Crystal  Space group  Functional  ΔE_f [eV per atom]
SrPb3Se4  Cmmm  LDA  -0.9